DFT results

Task: estimate the optPBE-vdW result for Ga at the Sn position in cubic Bi$_2$SnHg in Fm$\bar{3}$m, no. 225 (1 in every 8 substituted) (remark: doubtful: it includes the strain energy of another functional's geometry).
Answer: energy of substitution 0.08 eV